{"compound": "gaseous WCl5(OiPr)", "system": "name: pentachloro(isopropoxo)tungsten", "method": "ωB97M-V//ωB97X-D3(BJ)", "W 5d AO contribution to the excess-electron MO (optimized anion) [%]": 64, "Cl 3p AO contribution to the excess-electron MO (optimized anion) [%]": 33, "excess-electron orbital RMS radius (optimised anion) [Å]": 1.8}
{"compound": "gaseous WHF2", "system": "name: difluorohydridotungsten", "method": "ωB97M-V//ωB97X-D3(BJ)", "remark": "a ground state's spin is unsure", "W 5d AO contribution to the excess-electron MO (optimized anion) [%]": 55, "W 6s AO contribution to the excess-electron MO (optimized anion) [%]": 40, "excess-electron orbital RMS radius (optimised anion) [Å]": 1.8}
{"compound": "gaseous WH2F4", "system": "name: tetrafluorodihydridotungsten", "method": "ωB97M-V//ωB97X-D3(BJ)", "W 5d AO contribution to the excess-electron MO (optimized anion) [%]": 77, "F 2p AO contribution to the excess-electron MO (optimized anion) [%]": 18, "weight of the relaxed anion's excess-electron orbital outside the span of the occupied free-atom shells [%]": 4, "excess-electron orbital RMS radius (optimised anion) [Å]": 1.3}
{"compound": "gaseous WCl5(SMe)", "system": "name: pentachloro(methanethiolato)tungsten", "method": "ωB97M-V//ωB97X-D3(BJ)", "W 5d AO contribution to the excess-electron MO (optimized anion) [%]": 64, "Cl 3p AO contribution to the excess-electron MO (optimized anion) [%]": 28, "excess-electron orbital RMS radius (optimised anion) [Å]": 1.8}